Computed values

compound, space group, system, functional, remark, result
bare AlN(10-10), -, "C atom (in C9H17HfN2; bonded to 3 H and N; 2.7 Å above the adsorbate-free surface's top heavy atom; one of 2 alike) of reacted HfCp(NMe2)3 (split into C9H17HfN2 (on Al and N) and C2H6N (on Al)), coverage 0.59 per nm²", r2SCAN on r2SCAN+rVV10 geometries, other products may be lower, "Bader charge of C (ground state) 0.33 e; Bader charge of C (with the core hole, counting its charge) -0.79 e; adsorbate's gain of Bader electrons with the core hole (which overstates the charge transfer) 0.18"
bare Ta(110), -, "C atom (bonded to 3 H and Si; one of 3 alike) of intact adsorbed SiMe3Cl, coverage 0.81 per nm²", r2SCAN on r2SCAN+rVV10 geometries, "at best metastable, as a reacted form is lower", Bader charge of C (ground state) -0.82 e; range of the initial-state C 1s shifts over the like atoms (highest less lowest) 0.19 eV
bare β-Si3N4(0001), -, "C atom (bonded to O and W, and to N of the surface; one of 3 alike) of intact adsorbed W(CO)6, coverage 0.67 per nm²", r2SCAN on r2SCAN+rVV10 geometries, "the surface is metastable, as it has a lower form; less sure, as electrons probably drifted into a level that the hole pulls down", "Bader charge of C (with the core hole, counting its charge) -0.09 e; adsorbate's gain of Bader electrons with the core hole (which overstates the charge transfer) 0.83"
H-covered Ge(100)-p(2×1) with all dimers doubly occupied (one H per dimer Ge), -, "C atom (in C4H12NSi; bonded to 2 H, N and C; one of 2 alike) of the adsorbed product of the step Ge-H* + SiH2(NEt2)2 → Ge-SiH2(NEt2)* + HNEt2, surface coverage 0.78 nm⁻²", r2SCAN on r2SCAN+rVV10 geometries, the product may have lower forms, "Bader charge of C (ground state) 0.44 e; Bader charge of C (with the core hole, counting its charge) -0.72 e; adsorbate's gain of Bader electrons with the core hole (which overstates the charge transfer) 0.27"
"hydroxylated monoclinic ZrO2(-111), with 4.5 bridging OH per nm²", -, "C atom (bonded to 3 H and Hf) of intact adsorbed Hf(MeCp)2Me(OMe), coverage 0.75 per nm²", r2SCAN on r2SCAN+rVV10 geometries, -, "Bader charge of C (ground state) -0.37 e; Bader charge of C (with the core hole, counting its charge) -1.19 e; adsorbate's gain of Bader electrons with the core hole (which overstates the charge transfer) 0.13"
MgO(100) (clean surface), -, "C atom (bonded to 2 H, O and C; one of 4 alike) of intact adsorbed Si(OEt)4, surface coverage 0.71 nm⁻²", r2SCAN on r2SCAN+rVV10 geometries, -, "Bader charge of C (ground state) 0.56 e; Bader charge of C (with the core hole, counting its charge) -0.57 e; adsorbate's gain of Bader electrons with the core hole (which overstates the charge transfer) 0.11; range of the initial-state C 1s shifts over the like atoms (highest less lowest) 0.25 eV"
low-cristobalite SiO2 (101) facet terminated by single silanols at 4.9/nm², -, "C atom (in C12H14O3Y; bonded to H, 2 C and Y; one of 6 alike) of the adsorbed product of the step O-Y(MeCp)2* + O3 → O-Y(MeCp)(MeCpO3)* (earlier: Y(MeCp)3 binds at O-H and loses MeCp as MeCpH), surface coverage 0.61 nm⁻²", r2SCAN on r2SCAN+rVV10 geometries, the product may have lower forms, "Bader charge of C (ground state) -0.23 e; Bader charge of C (with the core hole, counting its charge) -1.29 e; adsorbate's gain of Bader electrons with the core hole (which overstates the charge transfer) 0.08; range of the initial-state C 1s shifts over the like atoms (highest less lowest) 0.29 eV"
clean monoclinic HfO2(-111) surface, -, "C atom (bonded to 3 H and C; 2.1 Å above the adsorbate-free surface's top heavy atom; one of 2 alike) of intact adsorbed SiH3(NiPr2), surface coverage 0.76 nm⁻²", r2SCAN on r2SCAN+rVV10 geometries, "at best metastable, as a reacted form is lower", "Bader charge of C (ground state) -0.01 e; Bader charge of C (with the core hole, counting its charge) -1.10 e; adsorbate's gain of Bader electrons with the core hole (which overstates the charge transfer) 0.11; range of the initial-state C 1s shifts over the like atoms (highest less lowest) 0.06 eV"
uncovered (111) face of copper, -, "C atom (in CH3; bonded to 3 H, and to 3 Cu of the surface) of reacted CdMe2 (split into CH3Cd (on Cu) and CH3 (on Cu)), surface coverage 1.14 nm⁻²", r2SCAN on r2SCAN+rVV10 geometries, other products may be lower, "Bader charge of C (ground state) -0.39 e; Bader charge of C (with the core hole, counting its charge) -1.22 e; adsorbate's gain of Bader electrons with the core hole (which overstates the charge transfer) 0.66"
hydroxylated (0001) surface of α-Al2O3 with a bridging OH density of 15.3 nm⁻², -, "C atom (in C2H5Al; bonded to 3 H and Al) of the adsorbed product of the step O-AlMe2* + O → O-AlMe(CH2)* + OH (earlier: AlMe3 monomer binds at O-H and loses Me as CH4), surface coverage 0.73 nm⁻²", r2SCAN on r2SCAN+rVV10 geometries, the product may have lower forms, "Bader charge of C (ground state) -0.68 e; Bader charge of C (with the core hole, counting its charge) -1.35 e; adsorbate's gain of Bader electrons with the core hole (which overstates the charge transfer) 0.12"
uncovered (0001) face of cobalt, -, "C atom (in CH3; bonded to 3 H, and to 3 Co of the surface) of reacted SiMe3(NHSiMe3) (split into C5H16NSi2 (on Co) and CH3 (on Co)), surface coverage 0.68 nm⁻²", r2SCAN on r2SCAN+rVV10 geometries, other products may be lower, "Bader charge of C (ground state) -0.52 e; Bader charge of C (with the core hole, counting its charge) -1.23 e; adsorbate's gain of Bader electrons with the core hole (which overstates the charge transfer) 0.63"
TiN, "Fm-3m, No. 225", "cleavage along a (100) plane doped with C at N sites, C sheet, 2.79 per nm² or 1 per 4 primitive cells of the plane, charge-balanced cell, cut between atomic planes 2.12 Å apart, Ti and N outermost on either side, C still inside the crystal prior to cleavage", r²SCAN, -, Bader charge of C -1.96 e; shortest C-Ti distance 2.098 Å; expansion normal to the sheet 0.06 Å